First-principles data

Li4Ta3NbO12 in R3, #146 was studied in DFT-PBE (remark: doubtful: it includes the strain energy of another functional's geometry), where its energy of mixing from LiNbO3 and LiTaO3 in the R3c structure equals 1.598 meV/atom.